HSEsol predicts that the (11-20) surface of InGaAlAs3 (P3m1) (8.2 Å slab) has an ionization energy of 5.57 eV.
MS2 gives the (110) surface of PbGeSSe (Pmn21) (7.6 Å slab) (remark: doubtful: it includes the strain energy of another functional's geometry) an E_surf of 0.31 J m-2.
DFT (PBE) predicts that HfZrSi2O8 (I-4m2) has an E_form of -3.10 eV atom⁻¹.
LDA (VWN) predicts that the (001) surface of white tin (Sn) (8.7 Å slab) (remark: doubtful) has a near-Fermi-level density of states (DOS, window half-width ≈ 0.2 eV) of 0.495 states/eV per atom.
MACE-MPA-0 (machine-learned potential) predicts that Ag substituting for Ni in CoNiSi4 (P4/mmm) (1 in 4) has a substitution energy of 3.46 eV.
r2SCAN+D3(BJ) predicts that a sheet of WMoS2Te2 (Cm) (1 layer) (remark: doubtful) has an E_vac − E_CBM of 4.73 eV.
DFT (r2SCAN) predicts that a free-standing 2D crystal of ScGaS3 (P3m1) (1-layer) (remark: doubtful) has an E_vac − E_CBM of 5.96 eV.
LAK gives the (001) surface of CsSbO2 (C2/c) (7.1 Å slab) a calculated lowest direct band-gap energy E_dir of 2.881 eV.
PET-OMat-S (machine-learned potential) predicts that Ti2CrN3 (I4/mmm) has an E_form of -1.34 eV atom⁻¹.
DFT (r2SCAN) gives a C_N center in NbN (P-3m1) (sublattice concentration 1/18) a substitution energy of 1.73 eV.
r2SCAN+rVV10 predicts that a neutral W_Se center (next to 3 W) in TaWS2Se2 (P3m1) (24-atom simulation cell) has a near-Fermi-level density of states (DOS, window half-width ≈ 0.4 eV) of 0.456 states/eV per atom.
In experiments on W (Im-3m), the mean surface energy is 2.9 J/m² (crystal-vapour). DFT (r2SCAN) predicts that the (110) surface of W (Im-3m) (11.2 Å slab) (remark: doubtful: it includes the strain energy of another functional's geometry) has an E_surf of 3.56 J m-2.